Calculated properties

outward diffusion of N at the stepped Ru(10-15) surface, 1.0 N atoms/nm², from its most stable site 2.15 to 4.3 Å deep to that up to 2.15 Å deep; BEEF-vdW on rescaled rev-vdW-DF2 geometries (remark: the same calculation in rev-vdW-DF2 missed its lab check); overall electronic energy barrier (w/o ZPVE): 1.01 eV
inward S diffusion at Rh(100), 1.7 S nm⁻², incorporation from the most stable surface site into the most stable subsurface site (2.15–4.3 Å deep); RPBE on rescaled rev-vdW-DF2 geometries (remark: not checked against measurements; the saddle leads to a state with a displaced host atom); overall electronic energy barrier (w/o ZPVE): 4.56 eV